Computed values

With r2SCAN on HSE06 geometries, we obtain for C on Si's site next to interstitial Cr in diamond cubic Si (Fd-3m) (charge 0, spin 2, about Cs symmetry, nucleus: Si with 1 C at 1.91 Å and 3 Si at 2.37 to 2.42 Å, 3.8 Å from the atom with the most spin) (remark: the isotropic part lacks core polarization) an isotropic ²⁹Si hyperfine coupling a of -9.98 MHz and an axial ²⁹Si hyperfine coupling b (A∥ = a + 2b) of -0.74 MHz.